Simulation summary

When In₆WO₁₂ (R3̄, no. 148) (+1.5% biaxial strain in the (0001) plane) is calculated with HSE06@PBE, the calculated band gap is 3.59 eV. When a 2D form of Mo₃Se₄ is calculated with SCAN, the calculated band gap is 0.00 eV. We ran r2SCAN on Hf₂GeSiO₈ (I4̄m2, no. 119) (+4.5% shear strain between [110] and [001]) and found that its calculated band gap is 5.61 eV. We ran HSE06 on Cd₂PI (P3m1, no. 156) (-1.6% biaxial strain in the (0001) plane) and found that its calculated band gap is 0.67 eV.